compound  symmetry  theory  result
CGaSbY4  Cmcm  r2SCAN  calculated band gap 0.00 eV
NaGaSiF6  P312  r2SCAN shifted to the HSE06 gap  absorption threshold for vertical transitions at α = 1 μm⁻¹ 6.32 eV; calculated absorption onset energy minus bandgap 0.16 eV; absorption threshold for vertical transitions at α = 10 μm⁻¹ 6.37 eV; direct absorption coefficient at 589 nm 0.00 per μm; limiting efficiency of a 0.5-micrometre-thick solar cell based on the direct absorption spectrum 0.0 %